First-principles data

Q: What does HSE06 hybrid DFT give for a defect pair of In replacing Ga and Ca replacing Ga (In_Ga–Ca_Ga) in wurtzite GaN (charge 0, spin 1/2, about C1 symmetry, nucleus: Ga with 4 N at 1.93 to 1.96 Å, 1.96 Å from the atom with the most spin) (remark: the isotropic part lacks core polarization)?
A: The gallium-69 contact hyperfine constant is -95.4 MHz and the Ga-69 dipolar hyperfine constant A_dip (A∥ = A_iso + 2A_dip) is 1.26 MHz.

Task: estimate the DD-PBE0 on HSE06 geometries result for an oxygen divacancy (v_O–v_O) in monoclinic Ga2O3 (charge +1, spin 1/2, on the O site with 3 Ga at a mean 1.91 Å and the O site with 3 Ga at a mean 1.87 Å, about C1 symmetry, nucleus: Ga with 5 O at 1.90 to 2.03 Å, 3.57 Å from the atom with the most spin) (remark: this charge is never the stable one; the isotropic part lacks core polarization).
Answer: gallium-69 contact hyperfine constant 178 MHz and Ga-69 dipolar hyperfine constant A_dip (A∥ = A_iso + 2A_dip) 11.4 MHz